Compound, System, Method, Remark, Nuclear quadrupole coupling constant C_Q of ⁶⁷Zn [MHz]
a-InGaZnO4 (cooling rate 270 K/ps), "Zn atom (bonded to 4 O; 3.59 Å from the defect) at an O vacancy (charge +2; the missing O was bonded to 3 In; nearest metals In at 2.3 Å, In at 2.5 Å, In at 2.7 Å, In at 3.2 Å and Ga at 3.5 Å)", LAK on r2SCAN geometries, such values missed their lab check; a learned potential made the glass, 24.6